Computed values

Task: estimate the DFT-LDA result for Ti at the Al position (site 2 of 2) in ordered Al0.4Ga0.6As in No. 8 (site fraction 1/6).
Answer: total spin magnetic moment of the cell 1 μB and highest spin magnetic moment among all atomic sites 0.953 μB

Task: estimate the DFT-LDA result for Co at the Al position in alpha-aluminum fluoride in No. 167 (site fraction 1/8).
Answer: total spin magnetic moment of the cell 4 μB and highest spin magnetic moment among all atomic sites 3.168 μB

Task: estimate the r²SCAN+rVV10 result for Sb at the W position (site 1 of 4) in ordered WS1.5Se0.5 in No. 25 (Sb doping level: 12.5%) (remark: doubtful).
Answer: total spin magnetic moment of the cell 0.129 μB and highest spin magnetic moment among all atomic sites 0.033 μB

Q: What does r²SCAN+D3(BJ) give for a neutral Sn vacancy in ordered MgSn0.5Ge0.5O3 in No. 146 (supercell of 40 atoms)?
A: The total spin magnetic moment of the cell is 4 μB and the highest spin magnetic moment among all atomic sites is 0.573 μB.

Q: What does r²SCAN+D3(BJ) give for N at the C position (site 3 of 5) in SiC (silicon carbide) in No. 156 (site fraction 1/20) (remark: doubtful)?
A: The total spin magnetic moment of the cell is 0.125 μB and the highest spin magnetic moment among all atomic sites is 0.006 μB.

Task: estimate the DFT (PBEsol) result for Cl at the O position (site 3 of 3) in Ta2O5 (tantalum pentoxide) in No. 59 (Cl doping level: 5%) (remark: doubtful).
Answer: total spin magnetic moment of the cell 0.203 μB and highest spin magnetic moment among all atomic sites 0.027 μB

Q: What does DFT (PBEsol) give for Be substituting for Al (site 1 of 4) in Ga2Al4PAs5 in P3m1 (25% Be) (remark: doubtful)?
A: The total spin magnetic moment of the cell is 0.092 μB and the highest spin magnetic moment among all atomic sites is 0.021 μB.

Task: estimate the r2SCAN meta-GGA result for a neutral Cr-on-Pb antisite (5-fold site) in CrPb2O5 in C2/m (32-atom cell).
Answer: total spin magnetic moment of the cell 4 μB and highest spin magnetic moment among all atomic sites 2.365 μB